First-principles data

TiNiCuAl (P4mm) by PBE (remark: without LO-TO splitting) -> ω_max(Γ) 287 cm^-1
InBAlN3 (P21), -3.6% uniaxial strain along [010] by MACE-MPA-0 (machine-learned potential) -> E_strained − E_unstrained 9.043 meV/atom, σ_uniaxial (tensile > 0) -8.043 GPa